the surface reaction BHCl2_ads → BHCl_ads + Cl_ads on single-crystal Mo(321) was studied in rev-vdW-DF2, where its Cl-B bond length in the transition state (breaking bond) equals 2.40 Å, its imaginary frequency of the transition state (magnitude, rigid slab) equals 162 cm^-1, its net adsorbate charge at the transition state from Bader analysis equals -1.09 e and its ΔZPE‡ (forward) equals -0.02 eV.